Simulation summary

subsurface interstitial H under the ferromagnetic Ni(111) surface, 2.1 H atoms/nm², most stable site 2.15 to 4.3 Å deep
functional: rev-vdW-DF2
height of H above the clean surface's top atoms: -3.00 Å
distance from H to the nearest Ni: 1.77 Å
Bader charge of H: -0.17 e
change in the slab's magnetic moment: -0.6 μB

silicon (100)-(2×1) surface in which every dimer carries one OH group and one hydrogen atom (OH always on the same side of the row), reaction O-H* + HfCl4 → O-HfCl3* + HCl, 1.18 nm² cell, gas at 10 Pa
functional: transition-state theory on optB88-vdW//r²SCAN+rVV10
remark: r2SCAN+rVV10 missed its lab check on sticking probabilities
Arrhenius activation energy of the reaction from the adsorbed state (250 °C): 0.52 eV
log10 of the rate constant of the reaction from the adsorbed state in s⁻¹ (250 °C): 7.5
log10 of the reverse rate constant in s⁻¹ (250 °C): 11.3
log10 of the reaction probability per collision (250 °C): -0.1

monoclinic HfO₂, substitutional molybdenum impurity at the hafnium site, charge -2, spin 1, about C1 symmetry, nucleus: O with 3 Hf at 2.11 to 2.19 Å and 1 Mo at 2.36 Å, 2.36 Å from the atom with the most spin
functional: r²SCAN on HSE06 geometries
remark: this charge is never the stable one; in a test radical the isotropic part was over 25% off the all-electron value
isotropic ¹⁷O hyperfine coupling a: -8.45 MHz
axial ¹⁷O hyperfine coupling b (A∥ = a + 2b): 1.14 MHz

gaseous FeI2(CO)4, name: tetracarbonyldiiodoiron
functional: ωB97M-V//ωB97X-D3(BJ)
remark: not checked against measurements; probably a little low, as the bonds to iodine come out too short
vertical electron affinity: 1.71 eV
anion vertical detachment energy: 3.37 eV

SiC [F-43m], Frank partial of interstitial type, Burgers vector 1/3⟨111⟩, line along ⟨110⟩, fault plane (111), lowest core structure found, dipole array with cores 15 Å apart
functional: HSE06 on r²SCAN geometries
remark: not checked against measurements; the cell has little or no gap, so it may not be converged; an electronic state is unsure
line energy (core, elastic and stacking fault parts, mean of the C and Si cores): 2.630 eV/Å

gaseous ZnMe2(SMe2)⁺, doublet, cation of: (dimethyl sulfide)dimethylzinc
functional: ωB97X-D3(BJ)
zero-point energy: 4.005 eV

the reaction MoF* + H* → Mo* + HF* on Mo(321)
functional: rev-vdW-DF2
remark: this method puts whole depositions too far uphill
reaction energy (each species adsorbed separately): 1.92 eV

Si-terminated C49-TiSi₂(021) slab (cell edges a < c < b) with adsorbed SiCl₄
functional: r²SCAN+rVV10//rev-vdW-DF2
remark: the same calculation in rev-vdW-DF2 missed its lab check on binding energies
harmonic free energy of adsorption at 10 Pa (200 °C): 0.81 eV
harmonic free energy of adsorption at 10 Pa (300 °C): 1.04 eV
harmonic free energy of adsorption at 10 Pa (400 °C): 1.27 eV

x = 1.5 composition of a-SiOₓ modeled by Si₄₄O₆₆, reaction Si-Si + HF → Si-F + H-Si of one molecule with one Si-Si bond, mean over 3 typical bonds
functional: PBE0-D3(BJ) on r²SCAN+rVV10 geometries
remark: barely checked against measurements; the glass is a bond-switching model; probably about 0.2 eV too low, to judge by coupled cluster on molecules; at some sites a higher saddle may lie on the way
transition-state energy (relative to the free gas and the empty glass): 1.47 eV
activation barrier (from the molecule's lowest state beside the bond): 1.42 eV

Si–O bond cleavage in SiF₃-OAs(OH)₂ (a cluster model of As-doped oxide) by aqueous HF, 3 further explicit waters, etchant at 1 mol/L, associative path
functional: ωB97M-V/SMD//B3LYP-D4
remark: this method missed its lab check; a structure keeps a stray imaginary mode
electronic energy of the fourth intermediate relative to the separated reactants (adduct): -53.1 kJ/mol

the reaction CHCHCHCHC* → CHCHCHC* + CH* on Rh(111)
functional: rev-vdW-DF2
C-C distance in the transition state (breaking bond): 1.96 Å
magnitude of the transition state's imaginary frequency (rigid slab): 360 cm-1
net Bader charge on the adsorbate in the transition state: -0.59 e
zero-point correction to the forward barrier: -0.08 eV

alpha-As₂Se₃, titanium interstitial, in the growth that favours it most, with chemical potentials relative to the elements of -3.47 eV for Ti
functional: r²SCAN+rVV10 with HSE06 band edges
remark: a lower state may be missing; an unsure finite-size correction; not checked against measurements
formation energy with Fermi level at valence band top (charge +4): 0.23 eV